* PbHf2O6 (space group P42/mnm), partner: Ag(001): a learned potential, on a structure that it relaxed and DFT didn't W_ad on Ag(001) (MLIP energies and geometry, not DFT-relaxed) 1.38 J/m2